Calculated properties

hexagonal SrIr3B2 (space group P6/mmm, hexagonal)
functional: r2SCAN
formation energy: -0.6 eV/atom

Bi3IrO7 (space group Cmcm)
functional: r2SCAN
formation energy: -1.1 eV/atom

arsenopyrite-type iridium pernitride
functional: r2SCAN
formation energy: 0.3 eV/atom

orthorhombic Sc5Rh2In4 (space group Pbam, orthorhombic)
functional: r2SCAN
formation energy: -0.8 eV/atom